{"compound": "InMnBr₃", "space_group": "#62", "method": "r²SCAN+U+rVV10", "net magnetic moment μ [Bohr magnetons per atom]": 0.00}
{"compound": "mercury tungstate (HgWO₄)", "space_group": "#13", "method": "r2SCAN", "net magnetic moment μ [Bohr magnetons per atom]": 0.00}
{"compound": "K2NiF4-type MoSr₂O₄", "system": "(101)-oriented surface", "method": "r2SCAN", "specific surface energy [J m-2]": 1.22}
{"compound": "Be₄CsP₃", "space_group": "#123", "method": "r²SCAN+rVV10", "net magnetic moment μ [Bohr magnetons per atom]": 0.00}
{"compound": "Os₂Zr₄N", "space_group": "#227", "system": "(210)-oriented surface", "method": "r2SCAN", "specific surface energy [J m-2]": 2.36}
{"compound": "Ti₃GeO₈", "space_group": "#21", "method": "r2SCAN", "bulk modulus K [GPa]": 200}
{"compound": "CrTiO4", "space_group": "I41/amd", "method": "r²SCAN+U", "shear modulus G [GPa]": 134, "Young modulus [GPa]": 345}
{"compound": "Al₂CuRh₃", "space_group": "#123", "method": "r2SCAN", "net magnetic moment μ [Bohr magnetons per atom]": 0.00}